First-principles data

compound; symmetry; functional; remark; formation energy [eV per atom]
Fe₃ZnCd₂; P4/mmm, #123; HSE06 hybrid DFT; doubtful: it includes the strain energy of another functional's geometry; 0.22
CaCo₂O₃; Cmmm, #65; DFT (PBEsol); doubtful; -1.51
Sc₂CoGaGe; C2/m, #12; DFT (PBEsol); -; -0.72
SrBi₂S₄; R-3m, #166; DFT-LDA; doubtful: it includes the strain energy of another functional's geometry; -1.01
B₂Al₄N₃As₃; Cm, #8; PET-OMAD-S (machine-learned potential); -; -0.36
Sn₂FeTe₂F₂; P-4m2, #115; r2SCAN meta-GGA; -; -0.95
VFe; P4/nmm, #129; DFT (PBEsol); -; -0.14
Au₈In; I4/mmm, #139; r2SCAN meta-GGA; -; -0.06